| Formula | Case | Functional | Remark | Isotropic ¹¹⁹Sn hyperfine coupling a [MHz] | Axial ¹¹⁹Sn hyperfine coupling b (A∥ = a + 2b) [MHz] |
|---|---|---|---|---|---|
| rutile O₂Sn | tin-site scandium (Sc_Sn), charge 0, spin 1/2, about Cs symmetry, nucleus: Sn with 6 O at 2.04 to 2.07 Å, 4.71 Å from the atom with the most spin | DD-PBE0 on HSE06 geometries | the isotropic part lacks core polarization | 12.6 | 0.26 |